DFT results

delafossite PdCoO2 (space group R-3m) | DFT-r2SCAN | volume: 10.3 A^3/atom
Ru3Cu2Co2 (space group C2/m) | PBEsol+DMFT | max. long-lived d moment (PM state): 0.598 μB | largest unscreened (instantaneous) d-shell local moment: 1.588 μB | effective mass enhancement: 1.603
VWFe (space group P4/nmm) | LAK (remark: doubtful) | theoretical band gap: 0.00 eV
Li4BaAs2 (space group R-3m) | SevenNet-l3i5 (machine-learned potential) (remark: without LO-TO splitting) | highest Γ-point phonon frequency: 355 cm⁻¹
CuAg2NbS3Te (space group Cc) | ωB97X (remark: doubtful: it includes the strain energy of another functional's geometry) | ΔE relative to the Cm ordered structure (67% unlike pairs): 11.84 meV atom⁻¹
Ga6PSb5 (space group Pmmm) | DFT (LDA) | near-Fermi-level density of states (DOS, window half-width ≈ 0.4 eV): 0.485 states/eV per atom
CoRh2Se2O2 (space group Imma) | PET-OMAD-S (machine-learned potential) | Hill-averaged shear modulus GH: 44.55 GPa | VRH Young's modulus: 122.4 GPa | ν (Hill average): 0.374 | speed of sound (longitudinal, polycrystalline): 5.234 km/s | shear sound speed (polycrystalline): 2.348 km/s | Debye temperature ΘD from the average sound velocity: 332.4 K
YInOSe2 (space group P4/nmm) | DFT-PBEsol | E_form: -1.82 eV atom⁻¹
In2Ga5As7 (space group R3m) | DFT-PBEsol | volume: 24.3 A^3/atom
PdAu2Sn4 (space group R-3m) | DFT-HSE06 | near-Fermi-level density of states (DOS, window half-width ≈ 0.2 eV): 0.368 states/eV per atom
In8P4As3Sb (space group P3m1) | DFT-PBEsol | E_form: -0.15 eV atom⁻¹
Ba4SbTe2I (space group F222) | DFT-HSE06 | energy relative to the I4/mmm ordering: 19.59 meV atom⁻¹
Zr6RuGa2 (space group P-62m) | DFT-r2SCAN | K0: 115 GPa
HgZn3S4 (space group P3m1), (0001)-plane biaxial strain: +1% | DFT-r2SCAN (remark: without LO-TO splitting) | highest Γ-point phonon frequency: 336 cm⁻¹
C5H10F6N2O4S2 (space group P21/c) | HSE06+D3(BJ) | theoretical direct gap Eg,dir: 7.615 eV
Mn3Ge (space group Pm-3m), -3% uniaxial strain parallel to [001] | TM | total magnetic moment per atom: 1.32 μB/atom; vs measured: unstrained Mn3Ge (D0_22, I4/mmm): saturation moment per atom 0.23 μB (298 K, composition Mn3.4Ge)